Simulation summary

- Sr2Sc5O9 in C2/m: r2SCAN meta-GGA enthalpy of formation -3.57 eV atom⁻¹
- KZr3N4 in R-3m: r2SCAN+rVV10 weighted surface energy γ̄ (Wulff shape) 1.14 J/m², Wulff area fraction of the main facet family 61 %, ECS flatness 1.88, elongation of the equilibrium morphology 1, sphericity Ψ of the equilibrium particle shape 0.80, formation energy of a 5 nm nanoparticle -1.551 eV atom⁻¹